Simulation summary

Calculations on gaseous SiCl2(NMe3) (name: dichloro(trimethylamine)silicon) with binary-encounter-Bethe (BEB) theory on Hartree-Fock orbitals with an ωB97M-V threshold (remark: not checked against measurements) yield a total cross section for ionization by electron impact at 70 eV of 19.6 Å², a total cross section for ionization by electron impact at 100 eV of 18.9 Å², a total cross section for ionization by electron impact at 200 eV of 14.7 Å², a total cross section for ionization by electron impact at 500 eV of 8.49 Å² and a total cross section for ionization by electron impact at 1000 eV of 5.11 Å². Calculations on gaseous Hacac (name: acetylacetone (enol)) with binary-encounter-Bethe (BEB) theory on Hartree-Fock orbitals with an ωB97M-V threshold (remark: not checked against measurements) yield a total cross section for ionization by electron impact at 70 eV of 13.5 Å², a total cross section for ionization by electron impact at 100 eV of 13.6 Å², a total cross section for ionization by electron impact at 200 eV of 11.2 Å², a total cross section for ionization by electron impact at 500 eV of 6.80 Å² and a total cross section for ionization by electron impact at 1000 eV of 4.18 Å². Calculations on gaseous Si(SH)4 (name: tetrakis(sulfanyl)silane) with binary-encounter-Bethe (BEB) theory on Hartree-Fock orbitals with an ωB97M-V threshold (remark: not checked against measurements) yield a total cross section for ionization by electron impact at 70 eV of 18.2 Å², a total cross section for ionization by electron impact at 100 eV of 17.0 Å², a total cross section for ionization by electron impact at 200 eV of 12.7 Å², a total cross section for ionization by electron impact at 500 eV of 7.08 Å² and a total cross section for ionization by electron impact at 1000 eV of 4.20 Å². With binary-encounter-Bethe (BEB) theory on Hartree-Fock orbitals with an ωB97M-V threshold, we obtain for gaseous In(CH2SiMe3)Cl2 (name: dichloro(trimethylsilylmethyl)indium) (remark: not checked against measurements) a total cross section for ionization by electron impact at 70 eV of 23.5 Å², a total cross section for ionization by electron impact at 100 eV of 22.8 Å², a total cross section for ionization by electron impact at 200 eV of 18.1 Å², a total cross section for ionization by electron impact at 500 eV of 10.6 Å² and a total cross section for ionization by electron impact at 1000 eV of 6.45 Å².